Within PBEsol on rescaled r2SCAN geometries, one B atom captured by the Al monovacancy in AlMo3 (Pm-3n, no. 223) (remark: not checked against measurements) is found to have a log10 of the vacancy concentration per host atom required to trap 50% of the B at 100 °C of -62.4, a log10 of the vacancy concentration per host atom required to trap 50% of the B at 400 °C of -34.8 and a log10 of the vacancy concentration per host atom required to trap 50% of the B at 800 °C of -22.1.

Within RPBE, boron diffusion along the CSL heterointerface of Rh(111) and O-terminated low-quartz SiO2(0001) (13:4 coincidence cell, rotation angle 13.9°, SiO2 strained by -1.5% and -1.5%) (remark: the same calculation in r2SCAN missed its lab check; an idealized interface; metastable, as the host can rebuild around the defect; some host atoms leave their sites in the lowest form) is found to have a segregation energy referenced to the solute's lowest-energy site in bulk Rh (negative values favor segregation) of -3.09 eV.

Within PBEsol ΔSCF on r2SCAN+rVV10 geometries, a surface In atom (bonded to 5 O, and to Cl of the adsorbate; 1.3 Å below the adsorbate-free surface's top heavy atom) beside reacted HCl (split into Cl (on In) and H (on O)) on hydroxylated bixbyite In2O3(111) substrate with 3.4 × 10¹⁴ bridging OH groups/cm² (adsorbed at an areal density of 0.56/nm²) (remark: its lab check passed, but had no case like this; other products may be lower) is found to have an In 3d5/2 CLS relative to the substrate component of 0.52 eV.

Within PBEsol, Ag(111)-supported Sn4 cluster (lowest-energy structure found, unreacted with the surface) (remark: the same calculation in r2SCAN+rVV10 missed its lab check; the program warned about an electronic state) is found to have an average binding energy per atom of the supported cluster, free-atom reference (positive = bound) of 3.77 eV.